First-principles data

r²SCANh predicts that a neutral vacancy on the O sublattice (VO) in Ba2ScRuO6 (Fm-3m) (30-site supercell) (remark: not the ground state) has a calculated widest DOS gap near the Fermi level E$_{F}$ of 0.747 eV, a calculated E$_{LUMO}$ − E$_{HOMO}$ of 0.000 eV, a total magnetic moment per cell of 9 μ_B and a largest atomic spin magnetic moment of 2.041 μ_B.

HSE06+D3(BJ) predicts that Br substituting for O (Br$_{O}$) (site 3 of 4) in SrBi$_{2}$O$_{4}$ (C2/m) (1 in every 16 substituted) has a calculated widest DOS gap near the Fermi level E$_{F}$ of 3.132 eV and a calculated E$_{LUMO}$ − E$_{HOMO}$ of 0.000 eV.

HSE06 predicts that Ag4Hg3Sn2Se9 (P1) has a calculated widest DOS gap near the Fermi level E$_{F}$ of 0.778 eV and a calculated E$_{LUMO}$ − E$_{HOMO}$ of 0.778 eV.

r²SCAN+rVV10 gives Al substituting for Co (Al$_{Co}$) in CdCo$_{2}$F$_{6}$ (P$\bar{3}$1m) (1 in every 6 substituted) a calculated widest DOS gap near the Fermi level E$_{F}$ of 1.090 eV and a calculated E$_{LUMO}$ − E$_{HOMO}$ of 0.000 eV.

HSE06 predicts that Ge substituting for Si (Ge$_{Si}$) (site 1 of 2) in MgCdSi$_{2}$P$_{4}$ (I$\bar{4}$) (1 in every 8 substituted) has a calculated widest DOS gap near the Fermi level E$_{F}$ of 2.106 eV and a calculated E$_{LUMO}$ − E$_{HOMO}$ of 2.106 eV.

r2SCAN gives Cd substituting for Ge (Cd$_{Ge}$) in alpha-germanium(II) telluride (R3m) (1 in every 16 substituted) a calculated widest DOS gap near the Fermi level E$_{F}$ of 0.345 eV and a calculated E$_{LUMO}$ − E$_{HOMO}$ of 0.345 eV. In experiments on undoped GeTe (R3m), the optical gap is 0.5 eV.

HSE06 predicts that rock-salt ZnO (Fm-3m) has a calculated widest DOS gap near the Fermi level E$_{F}$ of 2.744 eV and a calculated E$_{LUMO}$ − E$_{HOMO}$ of 2.744 eV. Experimentally, ZnO (phase not stated) has a band gap of 3.4 eV (bulk, experimental value).

TASK predicts that Ga2NP (P1) has a calculated widest DOS gap near the Fermi level E$_{F}$ of 1.217 eV and a calculated E$_{LUMO}$ − E$_{HOMO}$ of 1.217 eV.